Computed values

amorphous-phase InGaZnO4, Zn atom (bonded to 4 O; 3.05 Å from the defect) at interstitial H (charge +1; as a hydroxyl; nearest metals Ga at 2.4 Å, In at 2.6 Å, Ga at 2.8 Å, Ga at 2.9 Å and Zn at 3.0 Å)
functional: LAK on r2SCAN geometries
remark: such values missed their lab check; a learned potential made the glass; includes a lasting rearrangement of the glass
quadrupole coupling C_Q of ⁶⁷Zn: 20.5 MHz